Simulation summary

According to PBEsol, NaTaN₂ [R3̄m, no. 166] (remark: doubtful) has a hole mass (harmonic mean over directions) of 0.344 m_e. According to PBEsol, zinc-blende SiC (+1% biaxial strain in the (001) plane, other dimensions held) has a hole mass (harmonic mean over directions) of 0.481 m_e, an energy relative to the unstrained cell of 2.788 meV/atom and a mean in-plane stress, positive in tension of 5.082 GPa. Experimentally, unstrained SiC (3C, F-43m) has a hole mass of 0.45 m_e. According to LDA, beta-NaN₃ (at 10 GPa) has a hole mass (harmonic mean over directions) of 1.718 m_e. According to PBEsol, ZnTe [F-43m] (+3% uniaxial strain along [111], other dimensions held) has a hole mass (harmonic mean over directions) of 0.178 m_e and an energy relative to the unstrained cell of 5.622 meV/atom. In the lab, unstrained ZnTe (zincblende, F-43m) shows a hole mass of 0.65 m_e (300 K). According to rSCAN, YAlN2 [P3m1] (+1% biaxial strain in the (0001) plane) (remark: doubtful) has a hole mass (harmonic mean over directions) of 2.782 m_e. According to revTPSS, zinc-blende CdTe [F-43m] (-3% uniaxial strain along [111], other dimensions held) has a hole mass (harmonic mean over directions) of 0.197 m_e, an energy relative to the unstrained cell of 6.324 meV/atom and a uniaxial stress, positive in tension of -1.901 GPa. As measured, unstrained CdTe (zincblende, F-43m) has a hole mass of 0.66 m_e (77 K). According to r²SCAN, BeCl₂ [P3₁21, no. 152] (remark: doubtful) has a hole mass (harmonic mean over directions) of 4.782 m_e. At the r²SCAN level, BaCO₃ [R3m, no. 160] (+1.5% uniaxial strain along [0001]) shows a hole mass (harmonic mean over directions) of 2.593 m_e. At the PBEsol level, ordered In₀.₂₅Al₀.₇₅P [R3m, no. 160] shows a hole mass (harmonic mean over directions) of 0.335 m_e, a shear modulus (Hill average) of 41.54 GPa, a Young's modulus (Hill average) of 106.4 GPa, an elastic constant C11 of 144.2 GPa and an elastic constant C12 of 53.32 GPa. At the GLLB-SC level, ordered Cd₀.₅Zn₀.₅S₀.₅Se₀.₅ [P3m1, no. 156] shows a hole mass (harmonic mean over directions) of 0.355 m_e. According to PBEsol+D3(BJ), antiperovskite K₃OI (at 4 GPa) has a hole mass (harmonic mean over directions) of 1.071 m_e. According to mBJ, rock-salt NaF [Fm-3m] (at 3 GPa) (remark: doubtful) has a hole mass (harmonic mean over directions) of 3.572 m_e. At the PBE level, zinc-blende AlAs [F-43m] (+2% biaxial strain in the (111) plane) shows a hole mass (harmonic mean over directions) of 0.223 m_e, an energy relative to the unstrained cell of 8.649 meV/atom and a mean in-plane stress, positive in tension of 2.842 GPa. At the PBEsol level, In2GaAlN4 [P-42m] shows a hole mass (harmonic mean over directions) of 0.262 m_e, a shear modulus (Hill average) of 75.99 GPa, a Young's modulus (Hill average) of 197.2 GPa, an elastic constant C11 of 219.8 GPa and an elastic constant C12 of 132.4 GPa. According to r²SCAN, Al₃NP₂ [P3m1, no. 156] has a hole mass (harmonic mean over directions) of 0.397 m_e. According to PBEsol, Ga₃P₂As [I4̄m2, no. 119] has a hole mass (harmonic mean over directions) of 0.166 m_e. At the PBE level, InB₂N₂P [P3m1, no. 156] shows a hole mass (harmonic mean over directions) of 0.293 m_e. At the r²SCAN level, rock-salt NaCl [Fm-3m] shows a hole mass (harmonic mean over directions) of 1.329 m_e. According to optB88-vdW, NaNbS2 [P63/mmc] (-1.5% uniaxial strain along [0001]) has a hole mass (harmonic mean over directions) of 0.628 m_e. According to LDA, KLaTe₂ [R3̄m, no. 166] has a hole mass (harmonic mean over directions) of 0.445 m_e. At the revPBE level, ZnSe (on the lattice of ZnS) shows a hole mass (harmonic mean over directions) of 0.266 m_e. In the lab, unstrained ZnSe (phase not stated) shows a hole mass of 0.6 m_e (300 K, zincblende and wurtzite not distinguished). According to vdW-DF-C09, B₆P [R3̄m, no. 166] (+2.4% biaxial strain in the (0001) plane, other dimensions held) (remark: doubtful) has a hole mass (harmonic mean over directions) of 0.721 m_e. At the PBE+D3(BJ) level, AlGa2P2As [I-4m2] shows a hole mass (harmonic mean over directions) of 0.223 m_e. According to LDA, antifluorite Rb₂Te [Fm3̄m, no. 225] (remark: doubtful) has a hole mass (harmonic mean over directions) of 2.067 m_e. According to PW91, calcite CaCO₃ has a hole mass (harmonic mean over directions) of 2.573 m_e. At the PBE level, rock-salt CaS shows a hole mass (harmonic mean over directions) of 0.506 m_e, a shear modulus (Hill average) of 39.41 GPa, a Young's modulus (Hill average) of 96.14 GPa, an elastic constant C11 of 123.7 GPa and an elastic constant C12 of 23.89 GPa. At the optB88-vdW level, HfSiC₂ [P3m1, no. 156] (+1.6% biaxial strain in the (0001) plane, other dimensions held) shows a hole mass (harmonic mean over directions) of 1.529 m_e, an energy relative to the unstrained cell of 7.631 meV/atom and a mean in-plane stress, positive in tension of 5.532 GPa. At the GLLB-SC level, half-Heusler HfPtGe shows a hole mass (harmonic mean over directions) of 0.308 m_e. At the PBE level, ZnO (-0.8% biaxial strain in the (0001) plane) shows a hole mass (harmonic mean over directions) of 0.440 m_e. Experimentally, unstrained ZnO (wurtzite, P63mc) has a hole mass of 0.59 m_e. According to r²SCAN, InB₃N₄ [P4̄3m, no. 215] has a hole mass (harmonic mean over directions) of 0.938 m_e. According to PBEsol, ordered Ge₀.₅Si₀.₅C [P4̄m2, no. 115] (+1% uniaxial strain along [001], other dimensions held) has a hole mass (harmonic mean over directions) of 0.411 m_e, an energy relative to the unstrained cell of 1.109 meV/atom and a uniaxial stress, positive in tension of 3.504 GPa. According to optB88-vdW, ordered Ga₀.₅Al₀.₅N [P3m1, no. 156] (+1.2% biaxial strain in the (0001) plane) has a hole mass (harmonic mean over directions) of 1.433 m_e, an energy relative to the unstrained cell of 4.376 meV/atom and a mean in-plane stress, positive in tension of 4.912 GPa.